Calculated properties

Crystal & Symmetry & System & Functional & Remark & Result \\
\hline
cubic NiGe (nickel germanide) & P2$_{1}$3, cubic & -2% [111] uniaxial strain & DFT-PBEsol & - & strain energy E$_{s}$ 2.219 meV/atom; tension-positive uniaxial stress -2.509 GPa \\
monoclinic Ca$_{2}$NSbZn & P2$_{1}$/m, monoclinic & ε$_{biax}$ = -1% in the (100) plane & optB88-vdW & - & strain energy E$_{s}$ 1.555 meV/atom; average in-plane stress (σ$_{xx}$ + σ$_{yy}$)/2 (tensile > 0) -1.119 GPa \\
orthorhombic In$_{2}$SeTe & Fmmm, orthorhombic & ε$_{biax}$ = -2.25% in the (010) plane & DFT-r2SCAN & - & strain energy E$_{s}$ 6.049 meV/atom; average in-plane stress (σ$_{xx}$ + σ$_{yy}$)/2 (tensile > 0) -1.406 GPa \\
tetragonal CeCoSb$_{2}$ & P4/nmm, tetragonal & biaxially strained by +1.6% in the (110) plane, cell otherwise fixed & PET-OMat-S (machine-learned potential) & - & strain energy E$_{s}$ 5.672 meV/atom; average in-plane stress (σ$_{xx}$ + σ$_{yy}$)/2 (tensile > 0) 2.364 GPa \\
rhombohedral Cl$_{6}$InNa$_{2}$Sc & R3, rhombohedral & +0.75% [1-100] uniaxial strain & MACE-MPA-0 (machine-learned potential) & - & strain energy E$_{s}$ 0.073 meV/atom; tension-positive uniaxial stress 0.111 GPa \\
rhombohedral BiCa$_{2}$HfO$_{6}$ & R3, rhombohedral & +1% [1-100] uniaxial strain & MACE-MPA-0 (machine-learned potential) & - & strain energy E$_{s}$ 0.718 meV/atom; tension-positive uniaxial stress 1.602 GPa \\
rhombohedral Cd$_{5}$MgTe$_{7}$Zn & R3m, rhombohedral & +2% [11-20] uniaxial strain, lateral dimensions fixed & PET-OMAD-S (machine-learned potential) & - & strain energy E$_{s}$ 2.413 meV/atom; tension-positive uniaxial stress 1.168 GPa \\
monoclinic Te$_{4}$TiZr & P2/m, monoclinic & ε$_{biax}$ = -2.4% in the (100) plane & r²SCAN+D3(BJ) & - & strain energy E$_{s}$ 10.66 meV/atom; average in-plane stress (σ$_{xx}$ + σ$_{yy}$)/2 (tensile > 0) -2.307 GPa \\
tetragonal FeGa$_{2}$Ir$_{3}$ & P4/mmm, tetragonal & ε$_{biax}$ = -1% in the (110) plane & SevenNet-0 (machine-learned potential) & - & strain energy E$_{s}$ 2.504 meV/atom; average in-plane stress (σ$_{xx}$ + σ$_{yy}$)/2 (tensile > 0) -2.917 GPa \\
triclinic C$_{6}$H$_{6}$N$_{4}$O$_{2}$ & P-1, triclinic & ε$_{biax}$ = +2% in the (100) plane & r²SCAN+D3(BJ) & - & strain energy E$_{s}$ 0.875 meV/atom; average in-plane stress (σ$_{xx}$ + σ$_{yy}$)/2 (tensile > 0) 0.695 GPa \\
hexagonal NpBr$_{3}$ (neptunium tribromide) & P6$_{3}$/m, hexagonal & biaxially strained by +2.4% in the (0001) plane, cell otherwise fixed & CHGNet 0.3.0 (machine-learned potential) & doubtful: it relaxed to a cell whose proportions differ from the given one's by over 8% & strain energy E$_{s}$ 1.960 meV/atom; average in-plane stress (σ$_{xx}$ + σ$_{yy}$)/2 (tensile > 0) 0.344 GPa \\
monoclinic zirconia & - & strained +3% in shear between [010] and [100] & DFT-r2SCAN & - & strain energy E$_{s}$ 4.355 meV/atom; shear stress component 3.921 GPa \\
cubic CaH$_{2}$ (calcium hydride) & Fm-3m, cubic & biaxially strained by +1% in the (001) plane, cell otherwise fixed & mBEEF & - & strain energy E$_{s}$ 1.237 meV/atom; average in-plane stress (σ$_{xx}$ + σ$_{yy}$)/2 (tensile > 0) 1.125 GPa \\
tetragonal AlKSe$_{2}$ & I4/mcm, tetragonal & ε$_{biax}$ = +2.4% in the (001) plane & PBEsol+D3(BJ) & - & strain energy E$_{s}$ 4.856 meV/atom; average in-plane stress (σ$_{xx}$ + σ$_{yy}$)/2 (tensile > 0) 1.496 GPa \\
monoclinic Al$_{3}$CoTi$_{4}$ & Cm, monoclinic & biaxially strained by +1% in the (001) plane, cell otherwise fixed & PET-OMat-S (machine-learned potential) & - & strain energy E$_{s}$ 2.437 meV/atom; average in-plane stress (σ$_{xx}$ + σ$_{yy}$)/2 (tensile > 0) 2.450 GPa \\
triclinic AgI$_{6}$Na & P-1, triclinic & ε$_{biax}$ = -0.75% in the (001) plane & DFT-PBEsol & - & strain energy E$_{s}$ 0.227 meV/atom; average in-plane stress (σ$_{xx}$ + σ$_{yy}$)/2 (tensile > 0) -0.109 GPa \\
orthorhombic N$_{2}$Sc$_{4}$Te$_{3}$ & Pnma, orthorhombic & +3% [100] uniaxial strain, lateral dimensions fixed & PET-MAD-S 1.6 (machine-learned potential) & - & strain energy E$_{s}$ 6.614 meV/atom; tension-positive uniaxial stress 2.975 GPa \\
rhombohedral B$_{4}$CCl$_{6}$O & R3m, rhombohedral & strained +3% in shear between [11-20] and [0001] & r²SCAN+D3(BJ) & - & strain energy E$_{s}$ 0.232 meV/atom; shear stress component 0.115 GPa \\
monoclinic Mg$_{4}$SeTe$_{4}$Zn & Cm, monoclinic & ε$_{biax}$ = +0.75% in the (001) plane & DFT-PBEsol & - & strain energy E$_{s}$ 0.527 meV/atom; average in-plane stress (σ$_{xx}$ + σ$_{yy}$)/2 (tensile > 0) 0.380 GPa \\
Sn9Si7 & P3m1 & +1.5% biaxial strain in the (0001) plane, other dimensions held & GFN1-xTB (tight binding) & - & strain energy E$_{s}$ 3.650 meV/atom; average in-plane stress (σ$_{xx}$ + σ$_{yy}$)/2 (tensile > 0) 1.545 GPa \\
tetragonal Ga$_{3}$Pt$_{4}$Y$_{2}$Zn & P-4m2, tetragonal & -3.6% [110] uniaxial strain & SevenNet-0 (machine-learned potential) & - & strain energy E$_{s}$ 6.227 meV/atom; tension-positive uniaxial stress -3.266 GPa \\
tetragonal SnV$_{2}$ & I4/mmm, tetragonal & ε$_{biax}$ = +4.5% in the (001) plane & PET-MAD-S 1.6 (machine-learned potential) & - & strain energy E$_{s}$ 41.65 meV/atom; average in-plane stress (σ$_{xx}$ + σ$_{yy}$)/2 (tensile > 0) 8.585 GPa \\
tetragonal Cd$_{2}$InLiSe$_{4}$ & I-42m, tetragonal & ε$_{biax}$ = +1.5% in the (001) plane & PET-OMat-S (machine-learned potential) & - & strain energy E$_{s}$ 1.568 meV/atom; average in-plane stress (σ$_{xx}$ + σ$_{yy}$)/2 (tensile > 0) 0.579 GPa \\
tetragonal FeGaPt$_{2}$ & I4/mmm, tetragonal & +2% [001] uniaxial strain & PET-OMat-S (machine-learned potential) & - & strain energy E$_{s}$ 2.882 meV/atom; tension-positive uniaxial stress 3.301 GPa \\
orthorhombic O$_{4}$PtSn & Cmmm, orthorhombic & ε$_{biax}$ = +0.75% in the (100) plane & r²SCAN+D3(BJ) & - & strain energy E$_{s}$ 2.392 meV/atom; average in-plane stress (σ$_{xx}$ + σ$_{yy}$)/2 (tensile > 0) 4.399 GPa \\
orthorhombic BaO$_{6}$PbTi$_{2}$ & Amm2, orthorhombic & +2.4% [010] uniaxial strain & DFT-PBEsol & - & strain energy E$_{s}$ 4.405 meV/atom; tension-positive uniaxial stress 4.747 GPa \\
tetragonal HgO$_{6}$Ta$_{2}$ & P4$_{2}$/mnm, tetragonal & biaxially strained by +3% in the (001) plane, cell otherwise fixed & TM & - & strain energy E$_{s}$ 25.17 meV/atom; average in-plane stress (σ$_{xx}$ + σ$_{yy}$)/2 (tensile > 0) 10.16 GPa \\
φ-AgIn$_{2}$ & I4/mcm, tetragonal & +1.5% [001] uniaxial strain, lateral dimensions fixed & r²SCAN+SOC & doubtful: the k-mesh, or the interpolation on it, may be too coarse & strain energy E$_{s}$ 1.211 meV/atom; tension-positive uniaxial stress 1.285 GPa \\
monoclinic As$_{2}$La$_{4}$SSe$_{2}$ & C2/m, monoclinic & +2% [010] uniaxial strain, lateral dimensions fixed & CHGNet 0.3.0 (machine-learned potential) & - & strain energy E$_{s}$ 2.955 meV/atom; tension-positive uniaxial stress 1.520 GPa \\
Rb2SiSb2 & Ibam & +0.5% biaxial strain in the (010) plane & SOGGA & - & strain energy E$_{s}$ 0.246 meV/atom; average in-plane stress (σ$_{xx}$ + σ$_{yy}$)/2 (tensile > 0) 0.228 GPa \\
chalcopyrite AgAlS2 & I-42d & +1% biaxial strain in the (100) plane & PBEsol+D3 & - & strain energy E$_{s}$ 0.803 meV/atom; average in-plane stress (σ$_{xx}$ + σ$_{yy}$)/2 (tensile > 0) 0.626 GPa \\
famatinite (Cu$_{3}$S$_{4}$Sb) & - & +1% [001] uniaxial strain, lateral dimensions fixed & PET-OMAD-S (machine-learned potential) & - & strain energy E$_{s}$ 0.547 meV/atom; tension-positive uniaxial stress 0.928 GPa \\